Computed values

According to r2SCAN with half a core hole, an O atom (of a hydroxyl; neighbours Zn at 2.02 Å (which has 4 O), Zn at 2.03 Å (4 O), Zn at 2.08 Å (4 O); H at 0.997 Å; 1.0 Å from the defect) at interstitial H (charge +1; as a hydroxyl; nearest metals Zn at 2.3 Å, Zn at 2.4 Å, Zn at 2.6 Å, In at 2.8 Å and Zn at 3.0 Å) in amorphous InGaZnO_x (In/Ga/Zn molar ratio 5/1/3) (1 eV broadening, energies calibrated against the measured ZnO peak) (remark: such values missed their lab check; a learned potential made the glass) has an O K-edge onset energy (σ = 0.25 Mb) of 534.01 eV, an intensity-weighted mean energy of the O K-edge absorption (528–548 eV) of 540.12 eV, an energy position of peak 1 of 3 in the O K-edge X-ray absorption near-edge structure of 535.9 eV, an O K-edge photoabsorption peak location (no. 2 of 3) of 538.7 eV and a position of the 3rd of 3 oxygen K-edge X-ray absorption peaks of 540.4 eV. According to r2SCAN with half a core hole, a hydroxyl's O at interstitial H (charge +1) in amorphous form of InGaZnO$_4$ (remark: such values missed their lab check; a learned potential made the glass; some sites aren't minima in HSE06; some sites include a lasting rearrangement of the glass) has a 4-site average of the K-shell photoabsorption threshold E$_{th}$ of O in 2-fold In coordination (0.25 Mb crossing, 1 eV smearing, calibrated to the experimental ZnO peak position) of 533.18 eV, a mean O K-edge absorption threshold energy over the 7 sites coordinated to 2 In and 1 Ga (defined at 0.25 Mb, 1 eV broadening, energy axis calibrated on the measured ZnO peak) of 533.59 eV and a mean O K-edge absorption threshold energy over the 9 sites coordinated to 1 In and 1 Ga (defined at 0.25 Mb, 1 eV broadening, energy axis calibrated on the measured ZnO peak) of 533.44 eV.